DFT results

r2SCAN+rVV10 gives a cubic ZrC(100)/hexagonal Nb2AlC(10-10) junction an ideal work of separation (W_sep) of 1.67 J/m², a shortest film–substrate distance of 2.08 Å and a work function difference (ZrC minus Nb2AlC) of -0.0646 eV.

r2SCAN+rVV10 predicts that P-3m1 HfS2(0001) on P63/mmc GaS(0001) has an ideal work of separation (W_sep) of 0.291 J/m², a shortest film–substrate distance of 3.70 Å and an interface dipole of 0.0386 eV.

r2SCAN+rVV10 gives a TiO2(100) (P4_2/mnm)/orthorhombic Bi2MoO6(110) junction an ideal work of separation (W_sep) of 0.688 J/m², a shortest film–substrate distance of 1.79 Å and an interface dipole of 1.18 eV.

r2SCAN+rVV10 predicts that a full-Heusler Co2FeAl(110)/cubic MgAl2O4(110) junction (remark: this method failed a lab check: work of separation) has an ideal work of separation (W_sep) of 1.34 J/m².

r2SCAN+rVV10 predicts that a cubic SrTiO3(110)/spinel MgSc2S4(110) junction, lattice match 2 has an ideal work of separation (W_sep) of 0.989 J/m², a shortest film–substrate distance of 2.00 Å and an interface dipole of 0.595 eV.

r2SCAN+rVV10 gives a cubic SrF2(111)/tetragonal BaHfN2(001) junction an ideal work of separation (W_sep) of 0.373 J/m², a shortest film–substrate distance of 2.73 Å and an interface dipole of 0.360 eV.

r2SCAN+rVV10 gives F-43m CdTe(110) on R-3c Al2O3(01-12) an ideal work of separation (W_sep) of 0.536 J/m², a shortest film–substrate distance of 2.38 Å and an interface dipole of 0.322 eV.

r2SCAN+rVV10 gives a cubic KCl(100)/tetragonal Cs2HgO2(001) junction an ideal work of separation (W_sep) of 0.306 J/m², a shortest film–substrate distance of 3.14 Å and an interface dipole of 1.83 eV.

r2SCAN+rVV10 gives a RuAl(110) coating on W2C(101) a separation work of 4.07 J/m², a Wad (capped at 2γ_metal) of 4.07 J/m², a wetting angle of 59.6 ° and an equilibrium interface separation deq of 1.94 Å.

r2SCAN+rVV10 predicts that a delafossite PtCoO2(0001)/cubic SrMg(111) junction, lattice match 4 has an ideal work of separation (W_sep) of 4.47 J/m², a shortest film–substrate distance of 1.99 Å and a work function difference (PtCoO2 minus SrMg) of 4.84 eV.

r2SCAN+rVV10 gives a B1 MgO(100)/cubic SrZrO3(100) junction an ideal work of separation (W_sep) of 1.93 J/m², a shortest film–substrate distance of 2.21 Å and an interface dipole of 0.471 eV.

r2SCAN+rVV10 predicts that a ζ-Fe2N-type V2C(010)/trigonal HfTe2(0001) junction has an ideal work of separation (W_sep) of 1.34 J/m², a shortest film–substrate distance of 2.66 Å and a work function difference (V2C minus HfTe2) of -1.13 eV.